PBE gives costibite CoSbS in Pmn21 a density of states within about 0.4 eV of the Fermi level of 0.248 states/eV per atom.
r2SCAN gives Li2Ag2Sn2SbAs3 in Fmm2 a density of states within about 0.4 eV of the Fermi level of 0.154 states/eV per atom.
SCAN predicts that neutral V_B in Ti2BSn in P6_3/mmc (32 atoms per supercell) has a density of states within about 0.4 eV of the Fermi level of 0.452 states/eV per atom.
PBEsol predicts that W substituting for Ta in C15 TaV2 in Fd-3m (1 in 8) has a density of states within about 0.4 eV of the Fermi level of 1.250 states/eV per atom.
LDA predicts that rock-salt HfN has a density of states within about 0.4 eV of the Fermi level of 0.307 states/eV per atom.
PBEsol predicts that Pt_Ni in rhombohedral Ni3C (1 out of 24) has a density of states within about 0.4 eV of the Fermi level of 0.591 states/eV per atom.
r2SCAN predicts that Pt3Ge2 in Cmcm has a density of states within about 0.4 eV of the Fermi level of 0.358 states/eV per atom.
vdW-DF predicts that As_Se (site 1 of 4) in W2MoReSe8 in Pmm2 (1 out of 16) has a density of states within about 0.4 eV of the Fermi level of 0.316 states/eV per atom.
PBEsol predicts that Fe_Ni in NbNiSi in F-43m (1 out of 8) (remark: doubtful) has a density of states within about 0.4 eV of the Fermi level of 0.690 states/eV per atom.
PBE+D3(BJ) predicts that a neutral Nb-on-Mo antisite in NbMoS4 in P-6m2 (24-atom cell) (remark: doubtful) has a density of states within about 0.4 eV of the Fermi level of 0.487 states/eV per atom.
revPBE gives NbSiC2 in R3m a density of states within about 0.4 eV of the Fermi level of 0.409 states/eV per atom.
PBEsol gives P_N (next to 3 Cr and 3 W) in W2MoCrN4 in P-3m1 (1 out of 16) (remark: doubtful) a density of states within about 0.4 eV of the Fermi level of 0.478 states/eV per atom, a spin polarisation near the Fermi level of 4.12 %, a net spin moment of the cell of 0.695 μB and a largest spin moment on one atom of 2.074 μB.